Computed values

orthorhombic WMo<sub>3</sub>Te<sub>8</sub> in Imm2, uniaxially strained by +2.4% along [001] by rev-vdW-DF2 -> strain energy 5.024 meV atom⁻¹, longitudinal stress in uniaxial tension (+) or compression (−) 2.655 GPa
3C-silicon carbide in F-43m, ε<sub>biax</sub> = +1% in the (111) plane by PET-OMat-S (machine-learned potential) -> strain energy 3.606 meV atom⁻¹, average in-plane stress (tensile positive) 5.385 GPa
L12 Ni<sub>3</sub>Fe in Pm-3m, ε<sub>biax</sub> = -4.5% in the (001) plane by MEAM (force field) -> strain energy 47.24 meV atom⁻¹, average in-plane stress (tensile positive) -15.91 GPa
wurtzite cadmium sulfide, ε<sub>biax</sub> = +2% in the (10-10) plane by DFT-LDA -> strain energy 4.902 meV atom⁻¹, average in-plane stress (tensile positive) 1.760 GPa
trigonal lithium thiogallate (LiGaS<sub>2</sub>) in P-3m1, ε<sub>biax</sub> = +3% in the (0001) plane by GGA-PBEsol -> strain energy 15.58 meV atom⁻¹, average in-plane stress (tensile positive) 4.998 GPa
titanium nitride (TiN), uniaxially strained by +1.6% along [111] by MEAM (force field) -> strain energy 2.945 meV atom⁻¹, longitudinal stress in uniaxial tension (+) or compression (−) 6.252 GPa
Ni3Cu3Sn2 in Pmm2, +0.5% biaxial strain in the (001) plane by MACE-MPA-0 (machine-learned potential) -> strain energy 0.398 meV atom⁻¹, average in-plane stress (tensile positive) 0.933 GPa
cubic BST50 (BaSrTi<sub>2</sub>O<sub>6</sub>) in Fm-3m, ε<sub>biax</sub> = -3% in the (001) plane by PET-OMAD-S (machine-learned potential) -> strain energy 26.22 meV atom⁻¹, average in-plane stress (tensile positive) -12.28 GPa
rhombohedral In<sub>5</sub>P<sub>4</sub>Sb in R3m, ε<sub>biax</sub> = -1% in the (11-20) plane by PET-OMat-S (machine-learned potential) -> strain energy 1.706 meV atom⁻¹, average in-plane stress (tensile positive) -0.997 GPa
Al2SeS in Pmn21, -1.6% uniaxial strain along [100] by GGA-PBE -> strain energy 1.730 meV atom⁻¹, longitudinal stress in uniaxial tension (+) or compression (−) -1.346 GPa
orthorhombic In<sub>7</sub>AlAs<sub>8</sub> in Pmm2, ε<sub>biax</sub> = +1.5% in the (001) plane by r2SCAN meta-GGA -> strain energy 3.118 meV atom⁻¹, average in-plane stress (tensile positive) 1.194 GPa
CrTiCN in Cm, +1.2% shear strain between [001] and [010] by PET-OMat-S (machine-learned potential) -> strain energy 0.403 meV atom⁻¹, τ 1.058 GPa
orthorhombic FePI in Pmn2<sub>1</sub>, uniaxially strained by -1% along [010] by PBEsol+U -> strain energy 0.737 meV atom⁻¹, longitudinal stress in uniaxial tension (+) or compression (−) -1.339 GPa
FeAs4 in C2/c, +3% biaxial strain in the (100) plane by GGA-PBEsol -> strain energy 21.32 meV atom⁻¹, average in-plane stress (tensile positive) 6.111 GPa
CuAu-ordered copper indium sulfide, uniaxially strained by -1% along [100] by GGA-PBEsol -> strain energy 0.566 meV atom⁻¹, longitudinal stress in uniaxial tension (+) or compression (−) -0.803 GPa
rhombohedral antimony telluride (Sb<sub>2</sub>Te<sub>3</sub>) in R-3m, ε<sub>biax</sub> = +3% in the (0001) plane by r²SCAN+rVV10 -> strain energy 12.69 meV atom⁻¹, average in-plane stress (tensile positive) 1.993 GPa
PbFCl-type CaFCl, under biaxial strain of +3.6% in the (100) plane, other dimensions fixed by AM05 -> strain energy 15.24 meV atom⁻¹, average in-plane stress (tensile positive) 3.513 GPa
anatase-type zirconia in I4<sub>1</sub>/amd, under biaxial strain of +2% in the (001) plane, other dimensions fixed by GGA-PBEsol -> strain energy 14.02 meV atom⁻¹, average in-plane stress (tensile positive) 7.920 GPa
TaNO in C2/m, -0.8% biaxial strain in the (001) plane by PET-OMAD-S (machine-learned potential) -> strain energy 2.578 meV atom⁻¹, average in-plane stress (tensile positive) -3.903 GPa
monoclinic Pd<sub>5</sub>Cu<sub>2</sub> in C2/m, under +5.4% shear between [100] and [010] by PET-OMat-S (machine-learned potential) -> strain energy 9.990 meV atom⁻¹, τ 4.112 GPa
orthorhombic RuCo<sub>3</sub>NiSi<sub>10</sub> in Imm2, ε<sub>biax</sub> = +2% in the (001) plane by SevenNet-l3i5 (machine-learned potential) (remark: doubtful: it relaxed to a cell whose proportions differ from the given one's by over 8%) -> strain energy 2.642 meV atom⁻¹, average in-plane stress (tensile positive) 1.378 GPa
tetragonal zirconium titanate (ZrTiO<sub>4</sub>) in I-4m2, uniaxially strained by +1.2% along [110] by rigid-ion Morse (force field) -> strain energy 1.111 meV atom⁻¹, longitudinal stress in uniaxial tension (+) or compression (−) 2.313 GPa
rhombohedral BAlSb<sub>2</sub> in R3m, ε<sub>biax</sub> = +0.5% in the (0001) plane by vdW-DF-C09 -> strain energy 0.513 meV atom⁻¹, average in-plane stress (tensile positive) 0.675 GPa
ZrN in P63/mmc, +3% biaxial strain in the (0001) plane by PET-MAD-S 1.6 (machine-learned potential) -> strain energy 32.55 meV atom⁻¹, average in-plane stress (tensile positive) 13.54 GPa